Computed values

The band of the scissor of CH2 bonded to C and N (mixed with the antisymmetric deformation of CH3 bonded to C; 2 modes per cell) at the reacting site after the step Si-H* + Hf(NEtMe)4 → Si-Hf(NEtMe)3* + HNEtMe on (2×1)-reconstructed Si0.5Ge0.5(100) surface with each dimer atom capped by a single H (1.2 nm² cell) was studied in DFT (PBEsol) (remark: not checked against measurements; one random arrangement of the alloy; the product may have lower forms), where its infrared intensity (per cell, field normal to the surface) equals 0.9 km/mol.
A gain peak (mostly the antisymmetric C-H stretch of CH3 bonded to Ga) in the infrared difference spectrum (after less before, reacting groups only, field normal to the surface, 20 cm-1 line width) of the step O-SiMe3* + GaMe3 → O-GaMe2* + SiMe4 (earlier: SiMe3(NMe2) binds at O-H and loses NMe2 as HNMe2) on α-cristobalite SiO2(101) with 4.9 single silanols per nm² (1.6 nm² cell) was studied in r2SCAN+rVV10 (remark: not checked against measurements; the product may have lower forms), where its infrared intensity gained (per cell, as that of one line of the same height) equals 6.2 km/mol.
gaseous WOCl4(thf) (name: tetrachlorooxo(tetrahydrofuran)tungsten) was studied in binary-encounter-Bethe (BEB) theory on Hartree-Fock orbitals with an ωB97M-V threshold (remark: not checked against measurements; its ionization threshold is unsure), where its total electron-impact ionization cross section at 100 eV equals 26.7 Å², its total electron-impact ionization cross section at 200 eV equals 21.5 Å², its total electron-impact ionization cross section at 500 eV equals 12.8 Å² and its total electron-impact ionization cross section at 1000 eV equals 7.78 Å².
The Ta_Hf–Sc_Hf complex in ferroelectric orthorhombic hafnium oxide (in its lowest form at each charge) was studied in hybrid DFT (HSE06) (remark: the supercell may bias an open shell's anisotropy; its two charges lie on unlike sites or axes; not checked against measurements), where its transition level above the valence band top at a hydrostatic volume change of -1.5% (0/-1) equals 4.891 eV, its transition level above the valence band top at a hydrostatic volume change of +1.5% (0/-1) equals 4.787 eV, its transition level above the valence band top at -2% biaxial strain in the (001) plane (0/-1) equals 4.891 eV, its transition level above the valence band top at +2% biaxial strain in the (001) plane (0/-1) equals 4.787 eV, its transition level above the valence band top at -1% strain under uniaxial stress along [100] (0/-1) equals 4.810 eV and its transition level above the valence band top at +1% strain under uniaxial stress along [100] (0/-1) equals 4.861 eV.
An Ar_i center in ordered Sc0.125Al0.875N in Cm, No. 8 (an ordered alloy) was studied in r2SCAN with HSE06 band edges (remark: the carriers may be the host's own; a lower state may be missing; the guest may have taken a host atom's site; a further charge may be stable), where its highest stable charge equals 3 e.
Within B3LYP-D4/C-PCM, the first transition state in the aqueous oxidation of the Si-H bond of Si(SiH3)(OH)2-H (a cluster model of silicon) by H2SO5 (3 further explicit waters, etchant at 1 mol/L, its parts already together, multistep oxidation; at this point: Si-O forms and H transfer) is found to have a Si-H distance (bond to the leaving group) of 1.477 Å, a magnitude of the imaginary frequency of 346 cm-1, a Si-O distance (forming bond) of 2.077 Å and an angle between the forming bond and the bond to the leaving group of 76 degrees.
Within r2SCAN+rVV10, a free-standing (010) slab of polar orthorhombic (Pca21) HfO2 with 6 cation layers (polar axis c, 2×1 cell, bare, doped with 1 Si for Hf per 53 Å² cell, dopants in the outermost cation layer at the face with the higher vacuum level before doping) (remark: not checked against measurements) is found to have a mean change on doping in the bond vectors of cation layer 1 (counted from the face with the higher vacuum level before doping) of 0.44 Å, a mean change on doping in the bond vectors of cation layer 2 (counted from the face with the higher vacuum level before doping) of 0.23 Å, a mean change on doping in the bond vectors of cation layer 3 (counted from the face with the higher vacuum level before doping) of 0.06 Å, a mean change on doping in the bond vectors of cation layer 4 (counted from the face with the higher vacuum level before doping) of 0.02 Å, a mean change on doping in the bond vectors of cation layer 5 (counted from the face with the higher vacuum level before doping) of 0.01 Å and a mean change on doping in the bond vectors of cation layer 6 (counted from the face with the higher vacuum level before doping) of 0.01 Å.
Within r2SCAN+rVV10, the reaction Si-O + HCl → Si-Cl + H-O of one molecule with one Si-O bond in B- and P-doped silica glass with B:P:Si = 3:2:14 (simulated as Si28B6P4O75) (at the bond with the lowest transition state found) (remark: barely checked against measurements; the glass is a bond-switching model; probably about 0.2 eV too low, to judge by coupled cluster on molecules; a higher saddle may lie on the way) is found to have an activation barrier (from the molecule's lowest state beside the bond) of 1.33 eV.
Within r2SCAN+rVV10, the etch step Cl2(g) → Cl (on 1 O) + Cl (on 2 Ga), with the surface's O-Ga formed (Cl2 breaking its Cl-Cl bond) on β-Ga2O3(010) (clean surface) (1.37 nm² cell) (remark: not checked against measurements; the surface is metastable, as it has a lower form) is found to have an activation barrier (from the adsorbed state) of 0.07 eV, a transition-state energy (relative to the separated reactants) of -0.83 eV and a reverse barrier of 0.91 eV.
Within optB86b-vdW on r2SCAN geometries, Ga migration by the interstitial mechanism in Ni2Si in Pnma (axes b < a < c) (remark: not checked against measurements) is found to have an energy of the true interstitial above the lowest form, where it takes a host atom's site of 0.89 eV.
Within r2SCAN molecular dynamics, one impact of a neutral 50 eV Ar atom on bare (110) face of Mo (incident at 75° from the normal, on a line that passes 1.83 Å from Mo at the top and 1.43 Å from Mo at the top, slab at 0 K, depths below the host's highest atom, negative above it) (remark: one trajectory, not a mean) is found to have a depth of the projectile (at 0.8 fs) of -4.18 Å, a depth of the projectile (at 5 fs) of -4.01 Å, a depth of the projectile (at 9.2 fs) of -3.85 Å, a depth of the projectile (at 13.4 fs) of -3.68 Å, a depth of the projectile (at 17.6 fs) of -3.52 Å and a depth of the projectile (at 21.8 fs) of -3.35 Å.
A Ca_Al center in aluminum antimonide (AlSb) was studied in DD-RSH-CAM (remark: this method missed its lab check), where its lowest stable charge equals -1 e.
Within hybrid DFT (HSE06), a Bi_Ti center in anatase titanium dioxide in I4_1/amd, No. 141 (charge 0, spin 1/2, about D2d symmetry) (remark: this charge is never the stable one) is found to have a net spin on all the Bi atoms of 0.22 electrons, a net spin on all the O atoms of 0.64 electrons and a net spin on all the Ti atoms of 0.13 electrons.
intermediate 2 of the Hf(OH)3-OHf(OH)3 + HF2⁻ reaction in water (Hf–O scission, cluster model of HfO2) (4 further explicit waters, etchant at 1 mol/L, a path on which the metal first binds the new group; at this point: with the bond whole and a new group other than water on the metal) was studied in B3LYP-D4/C-PCM, where its Hf-O distance (bond to the leaving group) equals 2.139 Å.
MgZnO2 (Pmc21) with Ce on 12.5% of the Zn sites (2.6×10²¹ cm⁻³) (ordered alloy, periodic array of neutral dopants, at the undoped r2SCAN lattice, no spin-orbit coupling) was studied in LAK on r2SCAN geometries (remark: the same calculation in HSE06 missed its lab check), where its theoretical change in the band gap on doping (between the host-like band edges) equals 0.246 eV.
Within DFT (r2SCAN), an Au_C center in hafnium carbide (HfC) in Fm-3m, No. 225 (remark: not checked against measurements) is found to have a solution energy (against bulk Au and diamond) of 4.49 eV.